DFT results

compound & symmetry & method & remark & top zone-centre optical mode [cm^-1] \\
\hline
natisite-type Li₂TiSiO₅ & - & r²SCAN & without LO-TO splitting & 1007 \\
CaMg₅Sb₄ & P3̄m1 & r2SCAN+rVV10 & without LO-TO splitting & 256 \\
CsYO₂ & P6₃/mmc & r²SCAN & without LO-TO splitting & 499 \\
RaTiO₃ & P6₃/mmc & HSE & without LO-TO splitting & 695 \\